DD-r2SCAN run on diamond cubic Si (space group Fd-3m), Ge on Si's site next to interstitial Cl, net spin 0 μB at charge +1 and 1 μB at charge 0 (remark: the pair isn't bound at some charges; such values missed their lab check) finished: reorganisation energy λ for q = +1, starting at the q = 0 equilibrium geometry = 0.15 eV, Huang-Rhys parameter for charge state +1, from the relaxed geometry of charge state 0 = 6.0, effective harmonic phonon energy of the q = +1 potential energy curve in the +1/0 configuration coordinate diagram = 25 meV, effective harmonic phonon energy of the q = 0 potential energy curve in the +1/0 configuration coordinate diagram = 13 meV, FWHM at 0 K of the luminescence from hole capture by a centre of charge 0 = 0.18 eV
HISS run on hafnon (HfSiO₄), Sb incorporated on the Hf sublattice, net spin moment: 0 μB for charge +1, 1 μB for charge 0 (remark: one charge is never the lowest (negative U); such values missed their lab check) finished: reorganisation energy λ for q = +1, starting at the q = 0 equilibrium geometry = 1.43 eV, Huang-Rhys parameter for charge state +1, from the relaxed geometry of charge state 0 = 24, effective harmonic phonon energy of the q = +1 potential energy curve in the +1/0 configuration coordinate diagram = 55 meV, reorganisation energy λ for q = 0, starting at the q = +1 equilibrium geometry = 1.55 eV, Huang-Rhys parameter for charge state 0, from the relaxed geometry of charge state +1 = 27, effective harmonic phonon energy of the q = 0 potential energy curve in the +1/0 configuration coordinate diagram = 53 meV
HSE06 hybrid DFT run on cubic C (space group Fd3̄m), substitutional Pd impurity, net spin moment: 3 μB for charge -1, 2 μB for charge -2 (remark: such values missed their lab check) finished: reorganisation energy λ for q = -1, starting at the q = -2 equilibrium geometry = 0.20 eV, Huang-Rhys parameter for charge state -1, from the relaxed geometry of charge state -2 = 6.2, effective harmonic phonon energy of the q = -1 potential energy curve in the -1/-2 configuration coordinate diagram = 33 meV, reorganisation energy λ for q = -2, starting at the q = -1 equilibrium geometry = 0.18 eV, Huang-Rhys parameter for charge state -2, from the relaxed geometry of charge state -1 = 5.4, effective harmonic phonon energy of the q = -2 potential energy curve in the -1/-2 configuration coordinate diagram = 32 meV
HSE06 hybrid DFT run on monoclinic HfO₂ (space group P2₁/c), complex formed by C incorporated on the O sublattice and the O vacancy, 3-fold Hf-coordinated O site (mean distance 2.08 Å) and 3-fold Hf-coordinated O site (mean distance 2.08 Å), total magnetic moment 1 μB for q = +3 and 0 μB for q = +2, metastable configuration for q = +2 (remark: it has rearranged away from the named sites; one charge is never the lowest (negative U); such values missed their lab check) finished: reorganisation energy λ for q = +3, starting at the q = +2 equilibrium geometry = 1.29 eV, Huang-Rhys parameter for charge state +3, from the relaxed geometry of charge state +2 = 44, effective harmonic phonon energy of the q = +3 potential energy curve in the +3/+2 configuration coordinate diagram = 25 meV, reorganisation energy λ for q = +2, starting at the q = +3 equilibrium geometry = 1.09 eV, Huang-Rhys parameter for charge state +2, from the relaxed geometry of charge state +3 = 37, effective harmonic phonon energy of the q = +2 potential energy curve in the +3/+2 configuration coordinate diagram = 24 meV
DD-r2SCAN run on hexagonal GaN, complex formed by S incorporated on the N sublattice and the N vacancy, net spin moment: 1 μB for charge +1, 0 μB for charge 0 (remark: such values missed their lab check) finished: reorganisation energy λ for q = +1, starting at the q = 0 equilibrium geometry = 0.74 eV, Huang-Rhys parameter for charge state +1, from the relaxed geometry of charge state 0 = 25, effective harmonic phonon energy of the q = +1 potential energy curve in the +1/0 configuration coordinate diagram = 25 meV, reorganisation energy λ for q = 0, starting at the q = +1 equilibrium geometry = 0.74 eV, Huang-Rhys parameter for charge state 0, from the relaxed geometry of charge state +1 = 23, effective harmonic phonon energy of the q = 0 potential energy curve in the +1/0 configuration coordinate diagram = 28 meV
r2SCAN meta-GGA run on wurtzite AlN (space group P63mc), O on N's site, net spin 1 μB at charge 0 and 0 μB at charge -1 (remark: one charge is never the lowest (negative U); from an extrapolated curve; such values missed their lab check) finished: reorganisation energy λ for q = -1, starting at the q = 0 equilibrium geometry = 1.25 eV
DD-r2SCAN run on corundum (Al₂O₃), complex formed by Zn incorporated on the Al sublattice and a H interstitial, spin magnetic moments of 0 and 1 μB in charge states 0 and -1, respectively, metastable in charge state 0 (remark: one charge is never the lowest (negative U); from an extrapolated curve; such values missed their lab check) finished: reorganisation energy λ for q = -1, starting at the q = 0 equilibrium geometry = 4.14 eV
r2SCAN meta-GGA run on zinc-blende InP (space group F-43m), interstitial P, net spin 1 μB at charge 0 and 0 μB at charge -1 (remark: one charge would lose its carrier to a band; such values missed their lab check) finished: reorganisation energy λ for q = 0, starting at the q = -1 equilibrium geometry = 0.30 eV, Huang-Rhys parameter for charge state 0, from the relaxed geometry of charge state -1 = 37, effective harmonic phonon energy of the q = 0 potential energy curve in the 0/-1 configuration coordinate diagram = 7 meV, reorganisation energy λ for q = -1, starting at the q = 0 equilibrium geometry = 0.29 eV, Huang-Rhys parameter for charge state -1, from the relaxed geometry of charge state 0 = 24, effective harmonic phonon energy of the q = -1 potential energy curve in the 0/-1 configuration coordinate diagram = 11 meV